hexagonal CsLuSc<sub>2</sub>Zr<sub>2</sub>N<sub>6</sub> (space group P6<sub>3</sub>/mmc) was studied in DFT (r2SCAN), where its elongation ratio of the Wulff shape equals 1, its percentage of total facet area from the dominant form in the equilibrium morphology equals 89 % and its average surface energy of the equilibrium crystal shape equals 0.42 J/m².
orthorhombic CsSc<sub>2</sub>Zr<sub>2</sub>N<sub>5</sub> (space group Cmmm) was studied in DFT (r2SCAN), where its elongation ratio of the Wulff shape equals 1.13, its particle flatness (Wulff model) equals 1.27, its percentage of total facet area from the dominant form in the equilibrium morphology equals 48 %, its average surface energy of the equilibrium crystal shape equals 1.03 J/m², its energy of formation for a particle 5 nanometres in size equals -1.434 eV per atom and its equilibrium morphology sphericity equals 0.88.
cubic Cu<sub>3</sub>Sb (space group I-43d) was studied in DFT (r2SCAN) (remark: with most of the surface rearranged), where its elongation ratio of the Wulff shape equals 1, its particle flatness (Wulff model) equals 1, its percentage of total facet area from the dominant form in the equilibrium morphology equals 100 % and its equilibrium morphology sphericity equals 0.90.
LiTcO4 (space group F-43m) was studied in DFT (r2SCAN), where its elongation ratio of the Wulff shape equals 1, its particle flatness (Wulff model) equals 1, its percentage of total facet area from the dominant form in the equilibrium morphology equals 66 %, its average surface energy of the equilibrium crystal shape equals 0.14 J/m², its energy of formation for a particle 5 nanometres in size equals -1.737 eV per atom and its equilibrium morphology sphericity equals 0.90.
Within DFT (r2SCAN), monoclinic CsBa<sub>2</sub>La<sub>4</sub>Al<sub>3</sub>Ti<sub>2</sub>Ta<sub>2</sub>O<sub>22</sub> (space group P2<sub>1</sub>/c) is found to have an elongation ratio of the Wulff shape of 1.04, a particle flatness (Wulff model) of 3.97, a percentage of total facet area from the dominant form in the equilibrium morphology of 69 %, an average surface energy of the equilibrium crystal shape of 0.58 J/m², an energy of formation for a particle 5 nanometres in size of -3.326 eV per atom and an equilibrium morphology sphericity of 0.66.
orthorhombic SbSe<sub>2</sub> (space group Cmc2<sub>1</sub>) was studied in r2SCAN+rVV10, where its elongation ratio of the Wulff shape equals 1.33 and its energy of formation for a particle 5 nanometres in size equals -0.169 eV per atom.
Cu3RuO6 (space group R-3) was studied in DFT (r2SCAN), where its elongation ratio of the Wulff shape equals 1.06, its particle flatness (Wulff model) equals 1, its percentage of total facet area from the dominant form in the equilibrium morphology equals 55 %, its average surface energy of the equilibrium crystal shape equals 0.80 J/m², its energy of formation for a particle 5 nanometres in size equals -0.694 eV per atom and its equilibrium morphology sphericity equals 0.92.
Within r2SCAN+rVV10, tetragonal K<sub>3</sub>NaIr<sub>8</sub>Zn<sub>4</sub>Ge<sub>8</sub> (space group P4mm) is found to have an elongation ratio of the Wulff shape of 1, a particle flatness (Wulff model) of 8.1, a percentage of total facet area from the dominant form in the equilibrium morphology of 81 %, an average surface energy of the equilibrium crystal shape of 0.35 J/m² and an equilibrium morphology sphericity of 0.49.
Ba16Hf8S35 (space group P1) was studied in r2SCAN+rVV10, where its elongation ratio of the Wulff shape equals 1.11, its particle flatness (Wulff model) equals 1.78, its percentage of total facet area from the dominant form in the equilibrium morphology equals 50 %, its average surface energy of the equilibrium crystal shape equals 0.50 J/m² and its energy of formation for a particle 5 nanometres in size equals -2.006 eV per atom.
NaLiGe (space group R-3m) was studied in r2SCAN+rVV10, where its elongation ratio of the Wulff shape equals 1, its particle flatness (Wulff model) equals 1.62, its percentage of total facet area from the dominant form in the equilibrium morphology equals 47 %, its average surface energy of the equilibrium crystal shape equals 0.39 J/m², its energy of formation for a particle 5 nanometres in size equals -0.188 eV per atom and its equilibrium morphology sphericity equals 0.83.
Within DFT (r2SCAN), orthorhombic CsLiCa<sub>2</sub>Re<sub>2</sub>O<sub>10</sub> (space group Cmcm) is found to have an elongation ratio of the Wulff shape of 1 and a percentage of total facet area from the dominant form in the equilibrium morphology of 86 %.
Within DFT (r2SCAN), orthorhombic SmNiSi<sub>2</sub> (space group Cmcm) is found to have an elongation ratio of the Wulff shape of 1.12, a particle flatness (Wulff model) of 1, an average surface energy of the equilibrium crystal shape of 1.50 J/m², an energy of formation for a particle 5 nanometres in size of -0.674 eV per atom and an equilibrium morphology sphericity of 0.95.